Simulation summary

Compound; Symmetry; System; Method; Remark; Result
orthorhombic TaIr; Cmcm, No. 63; -; PBEsol+SOC; -; "density of states within about 0.2 eV of the Fermi level 0.612 states/eV per atom; mean Fermi velocity 3.614 10⁵ m/s"
hexagonal AlB₂; P6/mmm, No. 191; uniaxial [0001] strain of -1%; DFT-PBEsol; -; "density of states within about 0.2 eV of the Fermi level 0.121 states/eV per atom; energy relative to the unstrained cell 1.306 meV/atom; uniaxial stress, positive in tension -4.726 GPa"
Ag3CuAl4; P4/mmm; on the lattice of Ru3CuAl4; DFT-r2SCAN; -; density of states within about 0.2 eV of the Fermi level 0.272 states/eV per atom
tetragonal ScPt₂Si₂; I4/mmm, No. 139; in the ScNi₂Si₂ lattice; DFT-PBEsol; -; density of states within about 0.2 eV of the Fermi level 0.385 states/eV per atom
tetragonal NbAg₄; I4/m, No. 87; under biaxial strain of -3% in the (001) plane; DFT-HSE06; -; "density of states within about 0.2 eV of the Fermi level 0.572 states/eV per atom; energy relative to the unstrained cell 12.81 meV/atom; mean in-plane stress, positive in tension -4.630 GPa"
orthorhombic NiAu₅; Cmmm, No. 65; -; DFT-r2SCAN; -; density of states within about 0.2 eV of the Fermi level 0.419 states/eV per atom
rhombohedral La₂Rh; R3̄m, No. 166; under biaxial strain of -0.8% in the (0001) plane; DFT-PBEsol; doubtful: it relaxed to a cell whose proportions differ from the given one's by over 8%; "density of states within about 0.2 eV of the Fermi level 1.068 states/eV per atom; mean Fermi velocity 3.689 10⁵ m/s; energy relative to the unstrained cell 0.547 meV/atom; mean in-plane stress, positive in tension -0.329 GPa"
tetragonal LaYIr₂B₂N₂; P4mm, No. 99; -; DFT-HSE06; -; density of states within about 0.2 eV of the Fermi level 0.155 states/eV per atom
monoclinic AgTaWMo; Pm, No. 6; -; DFT-r2SCAN; -; "density of states within about 0.2 eV of the Fermi level 0.763 states/eV per atom; mean Fermi velocity 3.563 10⁵ m/s; Drude plasma energy (mean over directions) 4.621 eV; resistivity times mean free path, ρλ (mean over directions) 10.38 10⁻¹⁶ Ω m²"
Hf2Ni; I4/mcm; -; vdW-DF-cx; -; density of states within about 0.2 eV of the Fermi level 1.033 states/eV per atom
CrMoPt8; P4/m; -; WC; -; "density of states within about 0.2 eV of the Fermi level 1.118 states/eV per atom; spin polarisation near the Fermi level 4.36 %; largest spin moment on one atom 2.188 μB"
B11 TiAu; P4/nmm, No. 129; -; DFT-r2SCAN; -; "density of states within about 0.2 eV of the Fermi level 0.504 states/eV per atom; mean Fermi velocity 4.432 10⁵ m/s"
cubic ZrAuCuZn; F4̄3m, No. 216; -; DFT-PBEsol; -; "density of states within about 0.2 eV of the Fermi level 0.354 states/eV per atom; mean Fermi velocity 5.441 10⁵ m/s; shear modulus (Hill average) 25.74 GPa; Young's modulus (Hill average) 72.93 GPa; elastic constant C11 159.9 GPa; elastic constant C12 137.9 GPa"
orthorhombic W₃Ta; Ama2, No. 40; -; TPSS; doubtful; density of states within about 0.2 eV of the Fermi level 0.661 states/eV per atom
tetragonal Ti₂W; I4/mmm, No. 139; under biaxial strain of +1.5% in the (001) plane; DFT-r2SCAN; -; "density of states within about 0.2 eV of the Fermi level 1.673 states/eV per atom; mean Fermi velocity 2.593 10⁵ m/s; energy relative to the unstrained cell 4.787 meV/atom; mean in-plane stress, positive in tension 2.597 GPa"
rhombohedral EuIrCuZn; R3m, No. 160; -; PBEsol+U; -; "density of states within about 0.2 eV of the Fermi level 0.441 states/eV per atom; mean Fermi velocity 4.658 10⁵ m/s; spin polarisation near the Fermi level 10.12 %; largest spin moment on one atom 6.731 μB"
LaNiGa3; I4mm; -; DFT-HSE06; -; density of states within about 0.2 eV of the Fermi level 0.364 states/eV per atom
cubic Au₇Sn; Fm3̄m, No. 225; -; HSE12s; -; density of states within about 0.2 eV of the Fermi level 0.264 states/eV per atom
CsCl-type RhIn; Pm-3m; +0.8% biaxial strain in the (110) plane; HISS; -; "density of states within about 0.2 eV of the Fermi level 0.385 states/eV per atom; mean Fermi velocity 5.513 10⁵ m/s; energy relative to the unstrained cell 1.841 meV/atom; mean in-plane stress, positive in tension 2.002 GPa"
tetragonal KCu₄S₃; P4/mmm, No. 123; -; optB88-vdW; doubtful: the average over energy may be far from the value at the Fermi level itself, and can even change the other way; density of states within about 0.2 eV of the Fermi level 0.506 states/eV per atom
Hf2WIn; P4/mmm; -; rSCAN; -; "density of states within about 0.2 eV of the Fermi level 0.460 states/eV per atom; mean Fermi velocity 4.938 10⁵ m/s"
tetragonal Ru₂Ni₂GeSi; P4mm, No. 99; -; rev-vdW-DF2; -; "density of states within about 0.2 eV of the Fermi level 1.164 states/eV per atom; spin polarisation near the Fermi level -21.90 %; largest spin moment on one atom 0.631 μB"
orthorhombic Nb₅Ni; Cmmm, No. 65; P = 15 GPa; DFT-PBEsol; -; density of states within about 0.2 eV of the Fermi level 0.912 states/eV per atom
rhombohedral La₂OCl; R3̄m, No. 166; -; AM05; -; "density of states within about 0.2 eV of the Fermi level 0.615 states/eV per atom; mean Fermi velocity 4.655 10⁵ m/s"